DFT results

Calculations on Ba2Ga2Ge2As in C2/m, monoclinic with DFT-r2SCAN yield an unscreened intraband plasma energy of 3.25 eV, a lowest unscreened intraband plasma energy over electric-field directions of 2.47 eV, a lowest plasmon frequency of 11.50 eV, a solar absorptance of an opaque sample of 51 %, a daylight transmission at 10 nm thickness of 28 % and a hyperbolic window width of 0.00 eV.
With DFT-r2SCAN, we obtain for Hf2NbGe6 in C222 an interband contribution to ε_2 at 0.5 eV of 47, an interband contribution to ε_2 at 0.75 eV of 33, an interband contribution to ε_2 at 1 eV of 31, an interband contribution to ε_2 at 1.25 eV of 29, an interband contribution to ε_2 at 1.5 eV of 31 and an interband contribution to ε_2 at 2 eV of 29.
With DFT-r2SCAN, we obtain for Sc2PtSi2 in P4/mbm, tetragonal a CIELAB lightness L* of 73, a color coordinate a* of 0.00, a yellowness (b*) of -2 and a CIELAB chroma C* of 2.
With DFT-r2SCAN, we obtain for NdRh2P2 in P4/nmm, tetragonal a Nd 5d electron count per atom (filled states) of 2.3, a centroid of the occupied Nd 5d PDOS (E_F = 0) of -2.98 eV, a Rh 4d electron count per atom (filled states) of 8.3, a centroid of the occupied Rh 4d PDOS (E_F = 0) of -3.41 eV, a P 3p electron count per atom (filled states) of 3.5 and a centroid of the occupied P 3p PDOS (E_F = 0) of -4.64 eV.